r2SCAN+rVV10 run on clean W(110) surface, reaction Hf(NO3)4 → HfN4O12* (with its ring open) at a full inhibitor layer of acetic acid (bound by AcOH → C2H3O2* + ½ H2; 7.4 per nm²), 1.48 nm² of surface per supercell (remark: not checked against measurements; its electronic state is in doubt; other bonds change too; the inhibitors move aside, over an unknown barrier; the top may be a constrained point on the way into the layer) finished: transition-state energy referenced to the reactants at infinite separation = 0.56 eV
r2SCAN+rVV10 run on clean TiN(100) surface, reaction [C6H6N]* + ZrCl4 → Cl* + [C6H6N]ZrCl3 at a full inhibitor layer of aniline (bound by aniline → C6H6N* + ½ H2; 4.5 per nm²), 1.78 nm² of surface per supercell (remark: not checked against measurements; from a constrained structure, not a true saddle; the constraint may raise the top) finished: transition-state energy referenced to the reactants at infinite separation = 0.94 eV, E_a from the adsorbed state = 1.35 eV
optB88-vdW//r2SCAN+rVV10 run on clean Ru(0001) surface, reaction HfCl4 → HfCl3* + Cl* at a full inhibitor layer of CF3C2H4SH (bound by CF3C2H4SH → C3H4SF3* + ½ H2; 5.7 per nm²), 1.57 nm² of surface per supercell (remark: not checked against measurements; an inhibitor lifts off the surface, over an unknown barrier; includes a rearrangement of the surface; the inhibitors move aside, over an unknown barrier; the top may be a constrained point on the way into the layer) finished: transition-state energy referenced to the reactants at infinite separation = 2.78 eV, shift of the transition-state energy by the inhibitor, inhibited less uninhibited surface, each at its best site = 5.02 eV
HSE06-D3(BJ)//r2SCAN+rVV10 run on monoclinic HfO2(001) after amination to coverages of 3.8 nm⁻² bridging NH2 and 3.8 nm⁻² bridging OH, reaction N-H* + MoCl5 → N-MoCl4* + HCl, 1.06 nm² of surface per supercell (remark: r2SCAN+rVV10 missed its lab check on barriers; other bonds change too; the slab has a lower form) finished: transition-state energy referenced to the reactants at infinite separation = -1.38 eV
r2SCAN+rVV10 run on bare Cu(111), reaction HfCp2Me2 → HfC11H13* + CH3* (HfCp2Me2 = bis(cyclopentadienyl)dimethylhafnium) at a full inhibitor layer of acetylacetone (enol) (bound by Hacac → C5H7O2* + ½ H2; 2.7 per nm²), less one molecule per cell,, 1.48 nm² cell (remark: not checked against measurements; a lower path may exist; from a constrained structure, not a true saddle; the inhibitors move aside, over an unknown barrier) finished: transition-state energy referenced to the reactants at infinite separation = -0.05 eV, E_a from the adsorbed state = 0.98 eV, shift of the transition-state energy by the inhibitor, inhibited less uninhibited surface, each at its best site = 0.28 eV
r2SCAN+rVV10 run on amorphous SiO2 with 4.1×10¹⁴ OH/cm², reaction O-[C3H9Si]* + AlHMe2 → O-AlHMe* + [C3H9Si]Me (AlHMe2 = hydridodimethylaluminium) at a full inhibitor layer of (dimethylamino)trimethylsilane (bound by SiMe3(NMe2) + H* → SiC3H9* + C2H7N; 2.8 per nm²), less one molecule per cell,, 1.45 nm² of surface per supercell (remark: not checked against measurements; one patch of a glass that a learned potential made; the slab has a lower form) finished: transition-state energy referenced to the reactants at infinite separation = 0.61 eV, E_a from the adsorbed state = 1.60 eV, ΔE_r for forming the adsorbed products from the non-interacting reactants = -0.48 eV, reaction energy between isolated reactants and isolated products = -0.52 eV